Computed values

When chd adsorbed on W(110) (chd: 1,3-cyclohexadiene) is calculated with rev-vdW-DF2, the d(C_ads–W_surf), shortest is 2.14 Å, the d(H_ads–W_surf), shortest is 1.95 Å, the longest C–C bond in the adsorbed species is 1.54 Å and the C–H bond distance in the adsorbate is 1.17 Å.